DFT results

compound  space group  case  method  remark  surface energy [J/m2]
half-Heusler ZrCoSb(331)  F$\bar{4}$3m  no spin  r2SCAN meta-GGA  may be polar  1.99
TiGaSi(131)  Cmcm  -  r2SCAN meta-GGA  -  1.55
NiAs-type scandium monotelluride(10$\bar{1}$0)  -  -  DFT (PBEsol)  -  0.71
MgGa$_{2}$SnAs$_{4}$(110)  I$\bar{4}$2m  -  r2SCAN+rVV10  -  0.78
Mg$_{3}$Ag$_{4}$Sn(100)  P4/mmm  -  r2SCAN meta-GGA  -  0.78
Pr2IrSi2  C2/m  (20-1) surface  r2SCAN meta-GGA  -  0.78
double perovskite Ba$_{2}$ScNbO$_{6}$(100)  Fm$\bar{3}$m  -  r2SCAN meta-GGA  -  1.18
melilite-type Y$_{2}$Be$_{2}$GeO$_{7}$(100)  -  -  r2SCAN meta-GGA  -  1.29